First-principles data

Al3Sc (Pm-3m, No. 221), free-standing (110) slab, 1.88 nm thick,, 13 atomic layers thick, Al-terminated top and bottom, current in the [1-10] direction at 300 K / r²SCAN (remark: not checked against measurements) / ballistic electrical conductance per unit transverse length: 10.0 G₀/nm / ballistic conductance normalised to cross-sectional area: 0.413 ×10¹⁵ S/m² / ballistic conductance per unit area relative to bulk: 0.722 / σ/σ_bulk in the constant relaxation time approximation with τ = τ_bulk: 0.443
diamond-cubic Ge (Fd-3m), Sn on Ge's site next to a vacancy of Ge, at the measured lattice, charge -2 / r²SCAN (remark: such values missed their lab check; one k-point can split like atoms by about 0.3 eV) / initial-state Ge 2p core-level binding energy shift relative to the pristine crystal, averaged over 2 atoms at 2.8 Å from the defect center (lower value of 2 inequivalent site types at that distance): -0.66 eV / Ge 2p BE(defective) − BE(pristine), initial state only, 4-atom mean for the higher-valued of 2 kinds of site at 2.8 Å from the defect centre: -0.58 eV / average change in germanium 2p binding energy from its perfect-crystal value for 4 atoms 4.2 Å from the defect center (initial-state approximation): -0.54 eV / initial-state Ge 2p core-level binding energy shift relative to the pristine crystal, averaged over 2 atoms at 4.9 Å from the defect center (lower value of 2 inequivalent site types at that distance): -0.28 eV / Ge 2p BE(defective) − BE(pristine), initial state only, 4-atom mean for the higher-valued of 2 kinds of site at 4.9 Å from the defect centre: -0.22 eV
amorphous indium gallium zinc oxide with an atomic ratio of In:Ga:Zn = 2:1:2, O atom (of a hydroxyl; neighbours In at 2.10 Å (which has 6 O), Zn at 2.15 Å (5 O), In at 2.38 Å (5 O); H at 1.003 Å; 1.0 Å from the defect) at an O vacancy holding two H (charge +2; as one H on metal and a hydroxyl; the missing O was bonded to 2 In and 2 Zn; nearest metals In at 2.2 Å, In at 2.6 Å, Zn at 2.7 Å, Zn at 3.0 Å and In at 3.8 Å) / LAK on r²SCAN geometries (remark: such values missed their lab check; a learned potential made the glass; the structure isn't a minimum in HSE06; the sign means little, as η is near 1) / ¹⁷O QCC (C_Q): -4.33 MHz / ηQ: 1
SiSiSi adsorbed on Ru(10-15) / rev-vdW-DF2 (remark: an adsorbate's atoms are at most weakly bonded to each other; some starts fell apart, so it may be short-lived) / q_Bader(ads): 0.87 e / work-function difference between the surface with and without the adsorbate, one adsorbate per 1.35 nm²: 0.13 eV / harmonic ν_max of the adsorbate: 285 cm⁻¹
sapphire (Al2O3), Ca_{Al}, direction-averaged, q = -1, n_def = 1e20 cm⁻³, carrier-phonon scattering not included / PBEsol (partly with r²SCAN force constants) + T-matrix and Boltzmann transport (remark: the same calculation in r2SCAN missed its lab check on dopants that give free carriers; the defect's scattering is probably a little low) / lattice thermal conductivity κL at 300 K including only the force-constant perturbation of the defect: 30.4 W m-1 K-1
HfZrO4 (Pc), interstitial H, polar orthorhombic phase, Hf and Zr in alternate (001) planes, charge +1, atom: Hf with 7 O at 2.08 to 2.19 Å and 1 H at 2.46 Å, 2.5 Å from the defect / r²SCAN ΔSCF (remark: such values missed their lab check, which had only other elements; the frozen core may make Hf's shifts 10 to 20% too large) / Hf 4f XPS chemical shift relative to the defect-free host: 0.25 eV / Hf 4f initial-state CLS vs. defect-free bulk: 0.23 eV / core-hole screening component of the hafnium 4f XPS chemical shift vs. the defect-free crystal: 0.02 eV
gaseous AsH(tBu), name: (tert-butyl)hydridoarsenic / ωB97M-V//ωB97X-D3(BJ) / As 4p contribution to the orbital from which the electron is removed in vertical ionisation: 95 % / hole-orbital RMS radius (vertical ionisation): 1.6 Å
bond-breaking step C2H2* → CHC* + H* on oxygen-precovered molybdenum (110), 10.7 O nm⁻², A = 1.12 nm² / r²SCAN+rVV10//rev-vdW-DF2 (remark: the same calculation in rev-vdW-DF2 missed its lab check on clean surfaces' barriers; the layer has a lower arrangement that the search missed; the layer rearranges into a higher form than its reference, and a lower one may exist; any barrier to entering the layer is left out) / transition-state energy relative to the gas-phase reactant: -2.17 eV